DFT results

Sc6SiSe3S2 in C2/m, Ti dopant on a Sc site (site 2 of 2), 1/18 substitution | r²SCAN+D3(BJ) | N(E) within ~0.4 eV of E_F 0.458 states/eV per atom
manganese gallium oxide (MnGa2O4) in I-4 | SCAN+rVV10 | highest spin magnetic moment among all atomic sites 4.481 μB; vs measured: MnGa2O4 (cubic, Fd-3m): ordered moment 3.6 μB (for Mn, 4.2 K)
uranium oxide (U3O8) in Cmmm, (100) slab, 10.4 Å thick film | DFT-PBEsol | net magnetic moment μ 0.18 μ_B/atom
FeCu8 in I4/mmm, (110) surface, 10.7 Å film | optB88-vdW (remark: not the ground state) | net magnetic moment μ 0.31 μ_B/atom
mercury lead bromide (HgPb2Br4) in C2/m | DFT (r2SCAN) | formation energy -0.97 eV/atom
Mg-Ta-Pd compound Mg3TaPd4 in P4/mmm, (110) slab, 8.3 Å thick film | hybrid DFT (HSE06) | calculated E_gap 0.00 eV
CsCl-type RuV, Pb dopant on a vanadium site, 1/16 substitution | MS-PBEl | N(E) within ~0.4 eV of E_F 1.327 states/eV per atom
Mg4Au2Zn in R-3m, In substituting for Zn, 1 in 7 | DFT-PBEsol | substitutional energy 0.17 eV
zirconium nickel boride (ZrNi5B2) in Immm, (100) slab, 8.4 Å thick film | DFT (r2SCAN) | N(E) within ~0.2 eV of E_F 0.490 states/eV per atom
titanium palladium silicide (Ti2PdSi2) in P4/mbm | hybrid DFT (HSE06) | volume per atom 14.6 Å^3/atom
Hf-Ta-Nb compound HfTa2Nb2, (0001) surface slab, thickness: approx. 10 Å, indexing: ordered cell | DFT-PBEsol | lattice parameter along the a axis 4.700 angstrom | average nearest-neighbor distance 2.735 angstrom | height difference Δz between the highest and lowest atoms 7.844 angstrom
Y-Ni-In compound YNiIn2 in Cmcm, Zn dopant on a Ni site, 1/8 substitution | DFT (r2SCAN) | N(E) within ~0.4 eV of E_F 0.382 states/eV per atom
TiHf5C2N4 in P-3m1, neutral antisite Ti on the Hf sublattice (site 2 of 3), 36 atoms per supercell | hybrid DFT (HSE06) | N(E) within ~0.4 eV of E_F 0.226 states/eV per atom
La5YAs6 in C2/m, (010) surface, 6.4 Å film | hybrid DFT (HSE06) (remark: doubtful: it includes the strain energy of another functional's geometry) | surface energy per unit area 1.29 J/m^2
erbium nickel silicide (ErNi3Si2) in P6/mmm | DFT-PBEsol | N(E) within ~0.4 eV of E_F 1.400 states/eV per atom | spin polarisation near the Fermi level -57.34 % | highest spin magnetic moment among all atomic sites 2.588 μB
Al4Ga4TeSe7 in P3m1, Zn dopant on a Ga site (site 2 of 4), 1/16 substitution | r²SCAN+rVV10 (remark: doubtful: it includes the strain energy of another functional's geometry) | substitutional energy 0.88 eV